| Compound | Case | Theory | Remark | Coverage-dependent average formation energy per adsorbate, θ = 9.9 nm⁻², relative to CH₄, H₂O and H₂ in the gas phase [eV] | Coverage-dependent average formation energy per adsorbate, θ = 10.9 nm⁻², relative to CH₄, H₂O and H₂ in the gas phase [eV] | Coverage-dependent average formation energy per adsorbate, θ = 11.8 nm⁻², relative to CH₄, H₂O and H₂ in the gas phase [eV] |
|---|---|---|---|---|---|---|
| an adlayer of CH3O on Al/Ru-terminated RuAl(110) | 1.01 nm² cell | r2SCAN+rVV10//rev-vdW-DF2 | not checked against measurements; the surface itself rearranges; the slab's lower magnetic state isn't used | 0.54 | 0.66 | 0.78 |